Simulation summary

## [Co(H2NSO3)(H2O)5]+ in aqueous media, octahedral, quartet, ligand bound by 1 amide N; ligand, in any protonation state: sulfamate
B3LYP-D4/C-PCM with 12 explicit outer waters results
mean bond length from Co to the ligand's amide N: 2.233 Å
⟨r(Co–OH2)⟩: 2.133 Å
number of hydrogen bonds donated to outer-sphere water molecules: 9
number of solute–outer water hydrogen bonds with the solute as acceptor: 4